Calculated properties

At the EV93 level, AuAgK2S2 (space group C2/m) shows a calculated bandgap energy of 2.59 eV.

At the r2SCAN0 level, PbGeS2O8 (space group R-3m) (at the lattice parameters of BaGeS2O8) shows a calculated bandgap energy of 5.23 eV.

At the GW (G0W0 from HSE06) level, Li2NaTaSe2S2 (space group Fmm2) shows a calculated bandgap energy of 4.18 eV.

At the PBEsol+DMFT level, MnBeO2 (space group I-42d) (at the lattice parameters of BeCdO2) shows a calculated bandgap energy of 4.08 eV.

At the HSE06 level, Ti6O (space group P-31c) (biaxial ε_∥ = +2%, (0001) plane) shows a calculated bandgap energy of 0.00 eV.

According to PBEsol, Sn2Fe3 (space group R-3m) (+3% uniaxial deformation along [0001], cell otherwise fixed) has a calculated bandgap energy of 0.00 eV.

According to HSE06, PtFeSi (space group P63/mmc) has a calculated bandgap energy of 0.00 eV.

At the HSEsol level, monoclinic Pt3Si (biaxial ε_∥ = +0.75%, (001) plane) shows a calculated bandgap energy of 0.00 eV.

At the r2SCAN level, Pt2Si3 (space group P63/mmc) (biaxial ε_∥ = +3%, (10-10) plane) shows a calculated bandgap energy of 0.00 eV.

According to BEEF-vdW, Ti2AlN (space group P63/mmc) (+0.8% uniaxial strain along [0001]) has a calculated bandgap energy of 0.00 eV. Measurements on unstrained Ti2AlN (MAX phase, P63/mmc) find a band gap of 0 eV (a metal, no gap).

At the PBEsol level, zircon-type ErPO4 shows a calculated bandgap energy of 0.00 eV.

According to HSE06, HgCd2MgTe4 (space group P3m1) (P3m1 atomic arrangement with 30% mixed pairs) has a calculated bandgap energy of 1.12 eV.

According to HISS, Co2MnB4 (space group Immm) (↑↑↓↓) has a calculated bandgap energy of 0.00 eV.

At the SCAN level, L12 Ru3Nb (+2.4% uniaxial deformation along [110], cell otherwise fixed) shows a calculated bandgap energy of 0.00 eV. In the lab, unstrained Ru3Nb (phase not stated) shows a band gap of 0 eV (a metal, no gap).

According to HSE06, VAg2PO6 (space group C2/m) has a calculated bandgap energy of 3.37 eV.

At the TPSSh level, ZnBeTe2 (space group Pm) shows a calculated bandgap energy of 2.56 eV.

At the HSE06 level, ZrSeTe (space group I212121) shows a calculated bandgap energy of 1.73 eV.

At the PBEsol+DMFT level, IrCuCoTi (space group F-43m) shows a calculated bandgap energy of 0.00 eV.

According to GLLB-SC, B3 BeTe has a calculated bandgap energy of 3.11 eV. Measurements on it find a band gap of 2.8 eV (zinc blende, 300 K, indirect, optical reflection).

According to r2SCAN, Ni3Hf2Y2 (space group R-3m) (at the lattice parameters of Y2Hf2Ir3) has a calculated bandgap energy of 0.00 eV.

At the evGW0@PBEsol level, KAlTe2 (space group P42/m) (+1.5% biaxial strain in the (001) plane) shows a calculated bandgap energy of 3.72 eV.

According to HSE12s, AlIn2VO6 (space group R3) has a calculated bandgap energy of 3.12 eV.

At the PBEsol+DMFT level, FeBSi (space group C2/m) shows a calculated bandgap energy of 0.00 eV.

According to HSE06, IrBaGeO6 (space group P312) (biaxial ε_∥ = -1%, (0001) plane) (remark: doubtful) has a calculated bandgap energy of 1.12 eV.

At the HSE06 level, Au3Ni5Co2Fe2 (space group Cm) shows a calculated bandgap energy of 0.00 eV.

According to HSE06, Ni3Ti (space group I4/mmm) has a calculated bandgap energy of 0.00 eV.

At the r2SCAN+SOC level, ScPtCuGa (space group F-43m) shows a calculated bandgap energy of 0.00 eV.

According to HSE06, Pd6BBi2 (space group Fm-3m) has a calculated bandgap energy of 0.00 eV.

According to HSE03, Pd2Ni (space group I4/mmm) (spins alternating (001) planes) has a calculated bandgap energy of 0.00 eV.

According to mBEEF, polar orthorhombic ZrO2 has a calculated bandgap energy of 4.49 eV. Experimentally, ZrO2 (phase not stated) has a band gap of 5.8 eV (indirect).

At the BEEF-vdW level, Sn2AuPd3Sb6 (space group R-3) shows a calculated bandgap energy of 0.00 eV.

According to LC-ωPBE, AuRhSe2 (space group P63/mmc) (+4.5% shear strain between [0001] and [11-20]) has a calculated bandgap energy of 5.05 eV.